{"compound": "MgSnO3", "space_group": "R3c", "system": "-1% uniaxial strain along [0001]", "method": "PBEsol", "strain energy [meV atom⁻¹]": 0.829, "uniaxial stress σ (positive in tension) [GPa]": -2.116}
{"compound": "WNiO₄", "space_group": "P2/c, No. 13", "system": "-3.6% axial strain along [001] at fixed cross-section", "method": "PET-OMat-S (machine-learned potential)", "strain energy [meV atom⁻¹]": 13.93, "uniaxial stress σ (positive in tension) [GPa]": -11.37}
{"compound": "In3P2As", "space_group": "Cm", "system": "-2% biaxial strain in the (001) plane", "method": "PBE", "strain energy [meV atom⁻¹]": 8.064, "mean biaxial stress (tension positive) [GPa]": -2.373}
{"compound": "elpasolite AlNaK₂F₆", "system": "under biaxial strain of +1% in the (110) plane", "method": "PBEsol", "strain energy [meV atom⁻¹]": 0.405, "mean biaxial stress (tension positive) [GPa]": 0.931}
{"compound": "GeSb₂Se₄", "system": "nanosheet, uniaxial ΔL/L_0 = +2% along the in-plane direction orthogonal to a shortest lattice vector", "method": "LDA", "strain energy [meV atom⁻¹]": 2.193, "uniaxial stress (tension positive) [N/m]": 1.675}
{"compound": "Fe4N", "space_group": "Pm-3m", "system": "+1% uniaxial strain along [001], other dimensions held", "method": "rSCAN", "remark": "doubtful", "strain energy [meV atom⁻¹]": 1.052, "uniaxial stress σ (positive in tension) [GPa]": 3.019}
{"compound": "CdHgS2", "space_group": "P3m1", "system": "+2% uniaxial strain along [0001]", "method": "PET-MAD-S 1.6 (machine-learned potential)", "strain energy [meV atom⁻¹]": 1.903, "uniaxial stress σ (positive in tension) [GPa]": 1.211}
{"compound": "CdRbSb", "space_group": "P4/nmm, No. 129", "system": "under biaxial strain of +1.2% in the (001) plane", "method": "PBEsol", "strain energy [meV atom⁻¹]": 1.153, "mean biaxial stress (tension positive) [GPa]": 0.550}
{"compound": "Pb3SnS4", "space_group": "P4/mmm", "system": "+2.4% biaxial strain in the (110) plane", "method": "optB88-vdW", "strain energy [meV atom⁻¹]": 12.36, "mean biaxial stress (tension positive) [GPa]": 3.040}
{"compound": "AlIn₂ScO₆", "space_group": "R3, No. 146", "system": "+2% axial strain along [0001] at fixed cross-section", "method": "MACE-MPA-0 (machine-learned potential)", "strain energy [meV atom⁻¹]": 3.488, "uniaxial stress σ (positive in tension) [GPa]": 4.806}
{"compound": "ZnCl₂", "system": "nanosheet, -1% equibiaxial in-plane strain", "method": "r2SCAN+D3(BJ)", "strain energy [meV atom⁻¹]": 2.536, "mean normal membrane stress (tension positive) [N/m]": -0.683}
{"compound": "Mg14SnSb", "space_group": "Amm2", "system": "+1.2% biaxial strain in the (001) plane", "method": "PET-MAD-S 1.6 (machine-learned potential)", "strain energy [meV atom⁻¹]": 1.390, "mean biaxial stress (tension positive) [GPa]": 0.803}